First-principles data

- SiHMe3 adsorbed on β-Si3N4(0001) with 6.0 F and 6.0 NH per nm², molecular adsorption, coverage 0.67 nm⁻²: r²SCAN+rVV10 deformation energy of the surface 0.02 eV, adsorbate distortion energy 0.01 eV, interaction term of the adsorption energy, with adsorbate and surface in their deformed geometries -0.59 eV, non-local van der Waals contribution to the adsorption energy -0.33 eV
- Zr(NMe2)4 adsorbed on α-quartz SiO2(0001) with 9.7 geminal silanols per nm², molecular adsorption, coverage 0.70 nm⁻²: r²SCAN+rVV10 (remark: at best metastable, as a reacted form is lower in r2SCAN+rVV10) deformation energy of the surface 0.01 eV, adsorbate distortion energy 0.04 eV, interaction term of the adsorption energy, with adsorbate and surface in their deformed geometries -0.85 eV, non-local van der Waals contribution to the adsorption energy -0.59 eV
- H2S adsorbed on bare Si(111), with adatoms and rest atoms (2×2), coverage 0.65 per nm², intact: r²SCAN+rVV10 (remark: at best metastable, as a reacted form is lower in r2SCAN+rVV10) deformation energy of the surface 0.00 eV, adsorbate distortion energy 0.00 eV, interaction term of the adsorption energy, with adsorbate and surface in their deformed geometries -0.35 eV, non-local van der Waals contribution to the adsorption energy -0.14 eV, ΔZPE of adsorption 0.03 eV, highest harmonic wavenumber of the adsorbate 2676 1/cm
- HF adsorbed on chlorinated rutile TiO2(110) with 2.6 terminal and 2.6 bridging Cl per nm², molecular adsorption, coverage 0.87 nm⁻²: r²SCAN+rVV10 deformation energy of the surface 0.32 eV, adsorbate distortion energy 0.22 eV, interaction term of the adsorption energy, with adsorbate and surface in their deformed geometries -1.54 eV, non-local van der Waals contribution to the adsorption energy -0.15 eV, ΔZPE of adsorption 0.05 eV, highest harmonic wavenumber of the adsorbate 2301 1/cm
- Mo(NtBu)2(NMe2)2 adsorbed on hydroxylated α-Al2O3(0001), with 15.3 bridging OH per nm², molecular adsorption, coverage 0.73 nm⁻²: r²SCAN+rVV10 deformation energy of the surface 0.02 eV, adsorbate distortion energy 0.08 eV, interaction term of the adsorption energy, with adsorbate and surface in their deformed geometries -1.15 eV, non-local van der Waals contribution to the adsorption energy -0.76 eV
- Co(CO)3(NO) adsorbed on amorphous HfO2 with 6.7 OH per nm², coverage 0.84 per nm², intact: r²SCAN+rVV10 (remark: one small patch, and a learned potential made the glass) deformation energy of the surface 0.03 eV, adsorbate distortion energy 0.06 eV, interaction term of the adsorption energy, with adsorbate and surface in their deformed geometries -0.78 eV, non-local van der Waals contribution to the adsorption energy -0.45 eV
- CF2 on 4H-polytype SiC(0001) whose top Si atoms each carry one H, molecular adsorption, coverage 1.02 nm⁻²: r²SCAN+rVV10 (remark: at best metastable, as a reacted form is lower in r2SCAN+rVV10) deformation energy of the surface 0.00 eV, adsorbate distortion energy 0.00 eV, interaction term of the adsorption energy, with adsorbate and surface in their deformed geometries -0.12 eV, non-local van der Waals contribution to the adsorption energy -0.09 eV, ΔZPE of adsorption 0.01 eV, highest harmonic wavenumber of the adsorbate 1207 1/cm
- WF6 on clean Ge(100)-p(2×2) with buckled dimers, molecular adsorption, coverage 0.78 nm⁻²: r²SCAN+rVV10 (remark: partly dissociated, with a bond stretched by over 18%) deformation energy of the surface 0.42 eV, adsorbate distortion energy 2.88 eV, interaction term of the adsorption energy, with adsorbate and surface in their deformed geometries -4.02 eV, non-local van der Waals contribution to the adsorption energy -0.30 eV
- B2H6 on O-terminated TiN(111), with a full O layer occupying the next N layer's sites, molecular adsorption, coverage 1.08 nm⁻²: r²SCAN+rVV10 (remark: an idealized termination) deformation energy of the surface 0.00 eV, adsorbate distortion energy 0.00 eV, interaction term of the adsorption energy, with adsorbate and surface in their deformed geometries -0.25 eV, non-local van der Waals contribution to the adsorption energy -0.19 eV
- NH3 adsorbed on AlN(10-10), with one OH on each top Al and one H on each top N, coverage 1.08 per nm², intact: r²SCAN+rVV10 (remark: the surface is metastable, as it has a lower form) deformation energy of the surface 0.17 eV, adsorbate distortion energy 0.00 eV, interaction term of the adsorption energy, with adsorbate and surface in their deformed geometries -0.66 eV, non-local van der Waals contribution to the adsorption energy -0.11 eV, ΔZPE of adsorption 0.08 eV, highest harmonic wavenumber of the adsorbate 3580 1/cm
- Co(acac)2 adsorbed on bare Cu(111), coverage 0.67 per nm², intact: r²SCAN+rVV10 deformation energy of the surface 0.11 eV, adsorbate distortion energy 0.58 eV, interaction term of the adsorption energy, with adsorbate and surface in their deformed geometries -2.67 eV, non-local van der Waals contribution to the adsorption energy -1.23 eV
- adsorbed CH4 on the Si0.5Ge0.5(100)-2×1 surface with singly Cl-terminated dimers (one Cl per dimer atom), molecular adsorption, coverage 0.82 nm⁻²: r²SCAN+rVV10 (remark: one random arrangement of the alloy) deformation energy of the surface 0.00 eV, adsorbate distortion energy 0.00 eV, interaction term of the adsorption energy, with adsorbate and surface in their deformed geometries -0.11 eV, non-local van der Waals contribution to the adsorption energy -0.07 eV, ΔZPE of adsorption 0.02 eV, highest harmonic wavenumber of the adsorbate 3152 1/cm